DFT results

We ran r2SCAN with semicore states on an O atom (bonded to 1 In, 1 Ga and 1 Zn at 1.82 to 2.05 Å) in a-InGaZnO₄ (low density, 4.75 g/cc) (no defects, quench #6) (remark: such values missed their lab check; a learned potential made the glass) and found that its quadrupole coupling C_Q of ¹⁷O is 4.37 MHz.
We ran ωB97X-D3(BJ) on the gas-phase ligand exchange WCl6 + Al(C2H5)3 → W(C2H5)Cl5 + Al(C2H5)2Cl and found that its W-C distance (new bond in the first product) is 2.13 Å, its W-C Mayer bond order (new bond in the first product) is 1.05, its Hirshfeld charge on the W in the first product is 0.56 e, its Al-Cl distance (new bond in the second product) is 2.11 Å, its Al-Cl Mayer bond order (new bond in the second product) is 1.14 and its Hirshfeld charge on the Al in the second product is 0.56 e.
When an In atom (bonded to 5 O; 2.98 Å from the defect) at interstitial H (charge +1; as a hydroxyl; nearest metals Ga at 2.4 Å, Zn at 2.5 Å, Ga at 2.9 Å, In at 3.0 Å and In at 3.0 Å) in amorphous 1:3:2 indium-gallium-zinc oxide is calculated with HSE06 on r2SCAN geometries (remark: such values missed their lab check, which had only other elements; a learned potential made the glass), the quadrupole coupling C_Q of ¹¹⁵In is 239 MHz.
When the gas-phase dissociative ionization e⁻ + Co2(CO)8 → Co(CO)4⁺ + Co(CO)4 + 2 e⁻ is calculated with PBE0-D3(BJ)//ωB97X-D3(BJ) (remark: not checked against measurements; the double hybrid and the other functionals disagree; a ground state's spin is unsure), the thermochemical threshold energy at 0 K is 8.26 eV.